DFT results

formula  case  theory  remark  relaxed vacancy–Sc nearest-neighbor distance [Å]  relaxed vacancy–Al nearest-neighbor distance [Å]
Pt(111)/w-Al0.67Sc0.33N(0001)/Pt(111) capacitor in short circuit  8 cation planes thick, ordered alloy with zigzag chains of the rarer cation, fcc Pt strained to fit the film, abrupt single-domain model, polarized from bottom to top, with one N vacancy in the layer of cation plane 7 from the bottom, one per 55 Å², neutral cell  r2SCAN+rVV10  not checked against measurements  2.13  1.90